* amorphous In-Zn-O with In:Zn = 5:1, O atom (bonded to 4 In at 2.15 to 2.35 Å), defect-free, quenched sample 6: r²SCAN (remark: such values missed their lab check; a learned potential made the glass) ¹⁷O quadrupolar coupling constant C_Q -1.84 MHz, EFG asymmetry parameter η 0.84
* amorphous In-Ga-O with In:Ga = 2:1, O atom (bonded to 2 In and 1 Ga; 3.89 Å from the defect) at an O vacancy holding one H (charge -1; as H on metal; the missing O was bonded to 2 In and 1 Ga; nearest metals Ga at 1.5 Å, In at 2.0 Å, In at 2.6 Å, In at 3.2 Å and Ga at 3.2 Å): LAK on r2SCAN geometries (remark: such values missed their lab check; a learned potential made the glass; it may ionize in a larger cell; metals trap two of the electrons, and in HSE06 such forms are almost never as stable as charge +1) ¹⁷O quadrupolar coupling constant C_Q 3.82 MHz
* amorphous Ga-Zn oxide (Ga:Zn = 1:2), O atom (neighbours Ga at 1.78 Å (which has 4 O), Zn at 1.91 Å (4 O), Zn at 1.94 Å (5 O); 3.29 Å from the defect) at an O vacancy holding one H (charge -1; as H on metal; the missing O was bonded to 2 Ga and 1 Zn; nearest metals Zn at 1.8 Å, Ga at 1.9 Å, Ga at 2.1 Å, Zn at 2.7 Å and Ga at 3.4 Å): r²SCAN (remark: such values missed their lab check; a learned potential made the glass; metals trap two of the electrons, and in HSE06 such forms are almost never as stable as charge +1) ¹⁷O quadrupolar coupling constant C_Q 4.17 MHz, EFG asymmetry parameter η 0.62
* amorphous In-Zn-O with In:Zn = 1:2, O atom (bonded to 1 In and 2 Zn; 3.73 Å from the defect) at an O vacancy holding one H (charge +1; as H on metal; the missing O was bonded to 5 Zn; nearest metals Zn at 1.9 Å, Zn at 2.0 Å, Zn at 2.1 Å, Zn at 2.4 Å and Zn at 2.5 Å): LAK on r2SCAN geometries (remark: such values missed their lab check; a learned potential made the glass) ¹⁷O quadrupolar coupling constant C_Q 3.98 MHz
* amorphous In-Ga oxide (In:Ga = 1:5), O atom (bonded to 1 In and 3 Ga; 2.77 Å from the defect) at an O vacancy with two H 3.9 and 4.1 Å away (charge 0; as two H on metals; the missing O was bonded to 3 Ga; the metals nearest to the vacant site are Ga at 2.1 Å, Ga at 2.1 Å, Ga at 2.8 Å, Ga at 2.9 Å and Ga at 2.9 Å): LAK on r2SCAN geometries (remark: such values missed their lab check; a learned potential made the glass; includes a lasting rearrangement of the glass) ¹⁷O quadrupolar coupling constant C_Q 2.81 MHz
* amorphous indium gallium zinc oxide with an atomic ratio of In:Ga:Zn = 1:3:2, O atom (bonded to 1 In, 1 Ga and 2 Zn; 3.26 Å from the defect) at an O vacancy (charge 0; the missing O was bonded to 2 Ga and 2 Zn; nearest metals Zn at 1.5 Å, Ga at 1.5 Å, Zn at 2.3 Å, Ga at 2.3 Å and Ga at 3.5 Å): r²SCAN (remark: such values missed their lab check; a learned potential made the glass) ¹⁷O quadrupolar coupling constant C_Q -2.59 MHz, EFG asymmetry parameter η 0.76
* amorphous In-Zn-O with In:Zn = 2:1, O atom (neighbours In at 2.05 Å (which has 5 O), Zn at 2.05 Å (4 O), In at 2.08 Å (5 O); 2.72 Å from the defect) at an O vacancy with one H 3.7 Å away (charge -1; as H on metal; the missing O was bonded to 1 In and 2 Zn; the metals nearest to the vacant site are Zn at 1.7 Å, In at 1.8 Å, Zn at 1.8 Å, Zn at 3.0 Å and In at 3.4 Å): r²SCAN (remark: such values missed their lab check; a learned potential made the glass; it may ionize in a larger cell; metals trap two of the electrons, and in HSE06 such forms are almost never as stable as charge +1) ¹⁷O quadrupolar coupling constant C_Q -4.66 MHz, EFG asymmetry parameter η 0.40
* amorphous In-Ga-O with In:Ga = 3:1, O atom (bonded to 2 In and 1 Ga; to 3 In and 1 Ga without the defect; 3.27 Å from the defect) at interstitial H (charge +1; as a hydroxyl; nearest metals In at 2.7 Å, In at 2.7 Å, In at 2.8 Å, In at 2.9 Å and In at 3.0 Å): HSE06 on r2SCAN geometries (remark: such values missed their lab check; a learned potential made the glass; includes a lasting rearrangement of the glass) ¹⁷O quadrupolar coupling constant C_Q 5.03 MHz
* amorphous In-Ga-O with In:Ga = 1:1, O atom (bonded to 3 In; 2.89 Å from the defect) at an O vacancy (charge +2; the missing O was bonded to 3 In and 1 Ga; nearest metals In at 2.4 Å, In at 2.5 Å, Ga at 2.7 Å, In at 2.7 Å and Ga at 3.2 Å): LAK on r2SCAN geometries (remark: such values missed their lab check; a learned potential made the glass; the structure isn't a minimum in HSE06) ¹⁷O quadrupolar coupling constant C_Q 4.91 MHz
* amorphous indium gallium zinc oxide with an atomic ratio of In:Ga:Zn = 4:1:1, O atom (bonded to 2 In and 1 Ga; 3.96 Å from the defect) at interstitial H (charge -1; as a hydroxyl; nearest metals Ga at 2.4 Å, In at 2.7 Å, In at 2.7 Å, In at 2.9 Å and In at 3.1 Å): HSE06 on r2SCAN geometries (remark: such values missed their lab check; a learned potential made the glass; metals trap two of the electrons, and in HSE06 such forms are almost never as stable as charge +1; includes a lasting rearrangement of the glass) ¹⁷O quadrupolar coupling constant C_Q 4.78 MHz
* amorphous indium gallium zinc oxide with an atomic ratio of In:Ga:Zn = 2:3:1, O atom (of a hydroxyl; neighbours Ga at 2.03 Å (which has 5 O), Ga at 2.05 Å (6 O), Ga at 2.28 Å (6 O); H at 0.978 Å; 0.98 Å from the defect) at interstitial H (charge +1; as a hydroxyl; nearest metals Ga at 2.4 Å, Ga at 2.5 Å, In at 2.7 Å, Ga at 2.9 Å and Ga at 3.0 Å): r²SCAN (remark: such values missed their lab check; a learned potential made the glass; the sign means little, as η is near 1) ¹⁷O quadrupolar coupling constant C_Q -6.04 MHz, EFG asymmetry parameter η 0.91
* amorphous indium gallium zinc oxide with an atomic ratio of In:Ga:Zn = 3:1:1, O atom (bonded to 2 In, 1 Ga and 1 Zn; 2.58 Å from the defect) at interstitial H (charge -1; as H on metal; nearest metals Zn at 1.6 Å, In at 1.9 Å, In at 2.3 Å, Zn at 3.0 Å and Zn at 3.5 Å): r²SCAN (remark: such values missed their lab check; a learned potential made the glass; usually not the lowest form at this charge) ¹⁷O quadrupolar coupling constant C_Q -2.25 MHz, EFG asymmetry parameter η 0.61
* amorphous Ga-Zn-O with Ga:Zn = 5:1, O atom (bonded to 3 Ga; 3.36 Å from the defect) at interstitial H (charge -1; as a hydroxyl; nearest metals Zn at 2.3 Å, Ga at 2.3 Å, Ga at 2.4 Å, Ga at 2.7 Å and Ga at 3.0 Å): HSE06 on r2SCAN geometries (remark: such values missed their lab check; a learned potential made the glass; metals trap two of the electrons; includes a lasting rearrangement of the glass) ¹⁷O quadrupolar coupling constant C_Q 5.82 MHz
* amorphous indium gallium zinc oxide with an atomic ratio of In:Ga:Zn = 3:2:1, O atom (bonded to 2 In, 1 Ga and 1 Zn; to 1 In, 1 Ga and 1 Zn without the defect; 3.34 Å from the defect) at an O vacancy (charge +2; the missing O was bonded to 1 In and 2 Ga; nearest metals Ga at 1.7 Å, In at 2.4 Å, Ga at 2.9 Å, Ga at 3.0 Å and In at 3.4 Å): r²SCAN (remark: such values missed their lab check; a learned potential made the glass; includes a lasting rearrangement of the glass) ¹⁷O quadrupolar coupling constant C_Q 2.59 MHz, EFG asymmetry parameter η 0.48
* a-InGaZnO4 (cooling rate 3 K/ps), O atom (bonded to 1 In, 1 Ga and 2 Zn; 3.75 Å from the defect) at interstitial H (charge -1; as H on metal; nearest metals In at 1.8 Å, Zn at 2.5 Å, Ga at 2.9 Å, In at 3.1 Å and Ga at 3.1 Å): r²SCAN (remark: such values missed their lab check; a learned potential made the glass; usually not the lowest form at this charge; includes a lasting rearrangement of the glass; the sign means little, as η is near 1) ¹⁷O quadrupolar coupling constant C_Q -3.20 MHz, EFG asymmetry parameter η 0.93
* amorphous Ga-Zn-O with Ga:Zn = 1:1, O atom (bonded to 1 Ga and 3 Zn at 1.91 to 2.04 Å), defect-free, quenched sample 3: r²SCAN (remark: such values missed their lab check; a learned potential made the glass) ¹⁷O quadrupolar coupling constant C_Q -1.98 MHz, EFG asymmetry parameter η 0.88
* amorphous indium gallium zinc oxide with an atomic ratio of In:Ga:Zn = 2:1:3, O atom (bonded to 1 In, 1 Ga and 1 Zn; 3.30 Å from the defect) at an O vacancy holding one H (charge -1; as H on metal; the missing O was bonded to 2 In and 2 Zn; nearest metals Zn at 1.8 Å, Zn at 1.9 Å, In at 2.4 Å, In at 3.1 Å and Zn at 3.5 Å): r²SCAN (remark: such values missed their lab check; a learned potential made the glass; the structure isn't a minimum in HSE06; it may ionize in a larger cell; metals trap two of the electrons, and in HSE06 such forms are almost never as stable as charge +1) ¹⁷O quadrupolar coupling constant C_Q 3.01 MHz, EFG asymmetry parameter η 0.55
* amorphous In-Zn-O with In:Zn = 1:5, O atom (bonded to 2 In and 2 Zn; 2.97 Å from the defect) at an O vacancy holding two H (charge +2; as one H on metal and a hydroxyl; the missing O was bonded to 4 Zn; nearest metals Zn at 1.7 Å, Zn at 2.0 Å, Zn at 2.2 Å, Zn at 2.6 Å and In at 3.1 Å): HSE06 on r2SCAN geometries (remark: such values missed their lab check; a learned potential made the glass; includes a lasting rearrangement of the glass) ¹⁷O quadrupolar coupling constant C_Q 2.52 MHz
* amorphous indium gallium zinc oxide with an atomic ratio of In:Ga:Zn = 1:4:1, O atom (bonded to 2 In and 1 Ga; to 2 In, 1 Ga and 1 Zn without the defect; 3.99 Å from the defect) at interstitial H (charge -1; as H on metal; nearest metals Ga at 1.7 Å, Zn at 1.8 Å, Ga at 2.8 Å, Ga at 3.0 Å and Ga at 3.1 Å): r²SCAN (remark: such values missed their lab check; a learned potential made the glass; usually not the lowest form at this charge) ¹⁷O quadrupolar coupling constant C_Q 4.73 MHz, EFG asymmetry parameter η 0.64
* amorphous In-Ga-Zn oxide (In:Ga:Zn = 1:2:1), O atom (neighbours Ga at 1.81 Å (which has 4 O), Ga at 1.85 Å (4 O), In at 2.31 Å (3 O); 3.57 Å from the defect) at an O vacancy holding one H (charge -1; as H on metal; the missing O was bonded to 1 In, 1 Ga and 1 Zn; nearest metals In at 1.6 Å, Zn at 1.9 Å, Ga at 2.1 Å, Ga at 3.1 Å and Ga at 3.3 Å): r²SCAN (remark: such values missed their lab check; a learned potential made the glass; it may ionize in a larger cell; metals trap two of the electrons, and in HSE06 such forms are almost never as stable as charge +1; includes a lasting rearrangement of the glass) ¹⁷O quadrupolar coupling constant C_Q 4.95 MHz, EFG asymmetry parameter η 0.62
* amorphous In-Ga oxide (In:Ga = 1:2), O atom (bonded to 4 Ga at 1.97 to 2.06 Å), defect-free, quenched sample 5: r²SCAN (remark: such values missed their lab check; a learned potential made the glass) ¹⁷O quadrupolar coupling constant C_Q 2.21 MHz, EFG asymmetry parameter η 0.74
* amorphous form of In2O3, O atom (bonded to 4 In at 2.10 to 2.34 Å) (the higher in coupling of 2 such), defect-free, quenched sample 6: r²SCAN (remark: such values missed their lab check; a learned potential made the glass) ¹⁷O quadrupolar coupling constant C_Q 2.13 MHz, EFG asymmetry parameter η 0.76
* amorphous Ga-Zn-O with Ga:Zn = 1:5, O atom (bonded to 4 Zn at 1.87 to 2.02 Å) (the lower in coupling of 2 such), defect-free, quenched sample 6: r²SCAN (remark: such values missed their lab check; a learned potential made the glass; the sign means little, as η is near 1) ¹⁷O quadrupolar coupling constant C_Q 2.35 MHz, EFG asymmetry parameter η 0.98
* amorphous Ga-Zn-O with Ga:Zn = 2:1, O atom (bonded to 2 Ga and 1 Zn at 1.81 to 2.01 Å), defect-free, quenched sample 5: r²SCAN (remark: such values missed their lab check; a learned potential made the glass) ¹⁷O quadrupolar coupling constant C_Q 5.39 MHz, EFG asymmetry parameter η 0.58
* amorphous indium gallium zinc oxide with an atomic ratio of In:Ga:Zn = 2:1:2, O atom (of a hydroxyl; neighbours Zn at 1.97 Å (which has 4 O), In at 2.10 Å (5 O); H at 0.974 Å; 0.97 Å from the defect) at an O vacancy holding two H (charge +2; as one H on metal and a hydroxyl; the missing O was bonded to 3 In and 1 Zn; nearest metals Zn at 1.9 Å, In at 2.1 Å, In at 2.2 Å, Ga at 3.7 Å and In at 3.8 Å): HSE06 on r2SCAN geometries (remark: such values missed their lab check; a learned potential made the glass; the sign means little, as η is near 1) ¹⁷O quadrupolar coupling constant C_Q 6.47 MHz, EFG asymmetry parameter η 0.92
* amorphous In-Zn-O with In:Zn = 1:3, O atom (bonded to 1 In and 3 Zn at 1.95 to 2.14 Å), defect-free, quenched sample 6: r²SCAN (remark: such values missed their lab check; a learned potential made the glass) ¹⁷O quadrupolar coupling constant C_Q -2.46 MHz, EFG asymmetry parameter η 0.43
* amorphous indium gallium zinc oxide with an atomic ratio of In:Ga:Zn = 2:1:1, O atom (bonded to 1 In, 2 Ga and 1 Zn; 3.44 Å from the defect) at an O vacancy with one H 3.1 Å away (charge -1; as H on metal; the missing O was bonded to 1 Ga and 2 Zn; the metals nearest to the vacant site are Zn at 1.6 Å, Ga at 1.6 Å, Zn at 2.2 Å, Zn at 2.6 Å and In at 3.3 Å): LAK on r2SCAN geometries (remark: such values missed their lab check; a learned potential made the glass; the structure isn't a minimum in HSE06; it may ionize in a larger cell; metals trap two of the electrons, and in HSE06 such forms are almost never as stable as charge +1; the sign means little, as η is near 1) ¹⁷O quadrupolar coupling constant C_Q 3.66 MHz